Computed values

| Crystal | System | Functional | Result |
|---|---|---|---|
| an isolated pair of neutral O and Ne atoms | lowest electronic state found, positive if the Ne end is positive | scalar-relativistic r²SCAN | dipole moment at R = 0.07 Å -0.26 D; dipole moment at R = 0.1 Å -0.42 D; dipole moment at R = 0.125 Å -0.53 D; dipole moment at R = 0.15 Å -0.63 D; dipole moment at R = 0.2 Å -0.86 D; dipole moment at R = 0.25 Å -1.22 D |
| gaseous GaMe | name: methylgallium | ωB97M-V without VV10//ωB97X-D3(BJ) | total dipole moment 0.27 D |